First-principles data

amorphous SiO2 with 4.1 OH per nm², band of the O-H stretch of OH bonded to Si (one mode per cell) at the reacting site after the step O-H* + O-MoCl4* → (O)2MoCl3* + HCl (earlier: MoCl5 binds at O-H and loses Cl as HCl), 1.5 nm² cell by r2SCAN+rVV10 (remark: not checked against measurements; one small patch, and a learned potential made the glass; the product may have lower forms) -> infrared intensity I$_{⊥}$ (per cell, field perpendicular to the surface plane) 34 km/mol
adsorbate-free Si(001)-(2x1), band of the Ge-H stretch of GeH bonded to three Si (one mode per cell) at the reacting site after the step AsH3(g) → AsH2* + H* (at neighbouring atoms of two dimers in one row (bare Ge and bare Ge)), 2.4 nm² surface cell by rev-vdW-DF2 (remark: not checked against measurements; the product may have lower forms) -> infrared intensity I$_{⊥}$ (per cell, field perpendicular to the surface plane) 15 km/mol